Computed values

r2SCAN meta-GGA predicts that cubic Mn3MoN4 in P-43m has a density of 5.37 g/cm³ and a cohesive energy of 4.90 eV/atom.
r2SCAN meta-GGA predicts that hexagonal PtSnY in P-6m2 has a density of 10.06 g/cm³, an energy above competing phases of 96 meV/atom, a cohesive energy of 5.44 eV/atom and a states at Fermi level of 0.43 per eV per atom.
r2SCAN+U+rVV10 predicts that monoclinic Br5FFe2 in C2/c has a density of 4.23 g/cm³ and an energy above competing phases of 40 meV/atom.
r2SCAN meta-GGA predicts that orthorhombic Hf2Ni2Sn in Immm has a density of 11.66 g/cm³, an energy above competing phases of 173 meV/atom, a cohesive energy of 5.49 eV/atom and a states at Fermi level of 0.83 per eV per atom.
r2SCAN+rVV10 predicts that KSiClO3 in R3m has a density of 2.11 g/cm³ and a cohesive energy of 4.82 eV/atom.
r2SCAN+rVV10 predicts that monoclinic Cl4NbS4V in C2 has a density of 3.29 g/cm³, an energy above competing phases of 35 meV/atom and a cohesive energy of 4.09 eV/atom.
r2SCAN meta-GGA gives orthorhombic Cu2Hg4S5 in Amm2 a density of 7.08 g/cm³, an energy above competing phases of 54 meV/atom and a cohesive energy of 2.41 eV/atom.
r2SCAN meta-GGA predicts that monoclinic In2Se2Te2Zn in C2 has a density of 5.41 g/cm³ and an energy above competing phases of 15 meV/atom.